Calculated properties

Task: estimate the HSE06 on r2SCAN geometries result for an O atom (bonded to 3 In; 3.61 Å from the defect) at an O vacancy holding two H (charge +2; as one H on metal and a hydroxyl; the missing O was bonded to 3 In and 1 Zn; nearest metals In at 2.1 Å, In at 2.2 Å, Zn at 2.7 Å, In at 2.7 Å and Zn at 2.9 Å) in amorphous In-Ga-Zn oxide (In:Ga:Zn = 3:1:1) (remark: such values missed their lab check; a learned potential made the glass).
Answer: C_Q(¹⁷O) 6.14 MHz